(0001)-oriented wurtzite Al$_{0.67}$Sc$_{0.33}$N between short-circuited titanium-terminated TiN(111) electrodes, 8 cation planes thick, ordered alloy with zigzag chains of the rarer cation, rock-salt TiN strained to fit the film, abrupt single-domain model, polarized from bottom to top, with one added H atom in the top electrode, one per 55 Å², neutral cell, planes counted from the interface that the polarization points away from; r2SCAN+rVV10 (remark: not checked against measurements; the electrode is strained by up to 5.6%); out-of-plane polar cation-anion offset in cation plane 7 0.53 Å; out-of-plane polar cation-anion offset in cation plane 8 0.56 Å
short-circuited Pt(111)/wurtzite Al$_{0.67}$Sc$_{0.33}$N(0001)/Pt(111) capacitor, 8 cation planes thick, ordered alloy with zigzag chains of the rarer cation, fcc Pt strained to fit the film, abrupt single-domain model, with Sc in place of all the outermost cations at its top interface, polarized toward the top interface, planes counted from the interface that the polarization points away from; r2SCAN+rVV10 (remark: not checked against measurements); out-of-plane polar cation-anion offset in cation plane 7 0.53 Å; out-of-plane polar cation-anion offset in cation plane 8 0.75 Å
(0001)-oriented wurtzite AlN between short-circuited titanium-terminated TiN(111) electrodes, 8 cation planes thick, rock-salt TiN strained to fit the film, abrupt single-domain model, with 1/3 N removed for each outermost cation at its top interface, polarized toward the top interface, planes counted from the interface that the polarization points away from; r2SCAN+rVV10 (remark: not checked against measurements); out-of-plane polar cation-anion offset in cation plane 7 0.59 Å
short-circuited Mo(110)/wurtzite Al$_{0.67}$Sc$_{0.33}$N(0001)/Mo(110) capacitor, 8 cation planes thick, ordered alloy with zigzag chains of the rarer cation, bcc Mo strained to fit the film, abrupt single-domain model, with Sc in place of all the outermost cations at its top interface, polarized toward the top interface, planes counted from the interface that the polarization points away from; r2SCAN+rVV10 (remark: not checked against measurements); out-of-plane polar cation-anion offset in cation plane 7 0.53 Å; out-of-plane polar cation-anion offset in cation plane 8 0.75 Å